Computed values

| crystal | symmetry | system | method | ionization potential [eV] | measured |
|---|---|---|---|---|---|
| Li2PbO2 | I4/mmm | (001) surface | DFT (r2SCAN) | 4.61 | - |
| clathrate-I Ge(111) slab | - | - | DFT (r2SCAN) | 5.06 | Ge (Fd-3m): ionisation energy 4.8 eV (single crystal, (111) face, photoelectric threshold) |
| LiYbYWO6 | P21 | (10-1) surface | DFT (r2SCAN) | 2.61 | - |
| LaTaO$_{4}$(100) slab | Pna2$_{1}$ | - | DFT (r2SCAN) | 6.54 | - |
| β-NaGaO$_{2}$(100) slab | - | - | r2SCAN+rVV10 | 5.17 | - |
| LaSCl(100) slab | P2$_{1}$/c | - | r2SCAN+rVV10 | 6.56 | - |
| ScInAl$_{2}$O$_{6}$(12-1) slab | P2$_{1}$/m | - | DFT (r2SCAN) | 6.80 | - |
| Rb$_{2}$Ba$_{3}$GaTa$_{3}$O$_{13}$(111) slab | Cmcm | - | r2SCAN+rVV10 | 4.16 | - |
| LiPaO3 | I41/amd | (001) surface | r2SCAN+rVV10 | 4.95 | - |
| YCuI4 | C2/m | (001) surface | r2SCAN+D4 | 5.88 | - |
| Fr$_{2}$Pd$_{3}$Se$_{4}$(001) slab | Fmmm | - | DFT (r2SCAN) | 3.51 | - |
| AgAu$_{2}$TaSe$_{4}$(001) slab | P-42m | - | r2SCAN+rVV10 | 4.17 | - |